PBEsol predicts that hexagonal V$_3$KTe$_3$ (P-6) has a formation energy of -0.47 eV atom⁻¹.
r²SCAN+U predicts that hexagonal MnSr$_2$SF$_4$ (P6$_3$/mmc) has a magnetization M of 0.00 Bohr magnetons per atom.
r2SCAN predicts that hexagonal Rh$_3$FeNdB (P6/mmm) has a formation energy of -0.59 eV atom⁻¹.
r2SCAN gives tetragonal CuAgCs$_2$F$_6$ (I4/mmm) a maximum local magnetic moment of 1.08 Bohr magnetons and a spontaneous magnetization of 0.00 T.
PBEsol+DMFT at 600 K with a fixed double counting gives LuMnCoSi2 (I-4m2) (double counting: fixed, kelvin: 600) a minimum of the magnetic-ion character at the VBM and at the CBM (DMFT, 0 if gapless or if the gap is set by a wide band) of 0.0 %.
r2SCAN predicts that tetragonal BeCu$_2$SiS$_4$ (I-4) has an average volume per atom of 16.6 A^3/atom.
r2SCAN predicts that hexagonal Pb$_2$Cs (P6$_3$/mmc) has a calculated bandgap of 0.00 eV.
r2SCAN gives cubic Be$_2$Ni (Fd-3m) a theoretical density of 5.11 g/cc, an energy of cohesion of 4.38 eV atom⁻¹ and a DOS(E$_F$) of 0.606 per eV per atom.
r²SCAN+U predicts that triclinic Ti$_2$KF$_6$ (P-1) has a theoretical density of 3.08 g/cc, a decomposition energy (negative if stable) of 42 meV per atom and a DOS(E$_F$) of 0.24 per eV per atom.
r²SCAN+rVV10 gives RbTcF5 (P4/mmm) an average volume per atom of 18.1 A^3/atom.
r2SCAN predicts that orthorhombic MgCa$_5$B$_2$N$_6$ (Pmm2) has a formation energy of -1.18 eV atom⁻¹.
r2SCAN gives monoclinic CdCrO$_7$S (P2$_1$) a calculated bandgap of 2.57 eV.